formula  space group  method  result  experiment
BaCa$_{3}$S$_{4}$  Cmmm, orthorhombic  PBEsol  bulk modulus K 57 GPa  -
Ba$_{3}$SiO$_{5}$  I4/mcm, tetragonal  PBEsol  orientationally averaged electronic relative permittivity ε$_{r}$,∞ 3.898; zero-frequency electronic refractive index (directional average) 1.974; double refraction (n$_{e}$ − n$_{o}$) -0.015  -
Sr3GeO5  P-43m  LDA  atomic volume 15.8 Å³ per atom  -
SrAl$_{4}$O$_{7}$  C2/c, monoclinic  HSE06  computed VBM–CBM gap 5.55 eV  SrAl4O7 (C2/c): optical gap 5.11 eV (powder, doped with 15% Dy3+, combustion synthesis, UV absorption)